* ferroelectric orthorhombic hafnium(IV) oxide, Al at the Hf position adjacent to N at the O position, charge +3, spin 1/2, on the O site with 3 Hf at a mean 2.10 Å, about C1 symmetry, nucleus: Hf with 7 O at 2.06 to 2.29 Å, 3.08 Å from the atom with the most spin: PBEsol on HSE06 geometries (remark: the electron may be partly the host's own) net spin on the atom (in its Voronoi cell) 0.012 electrons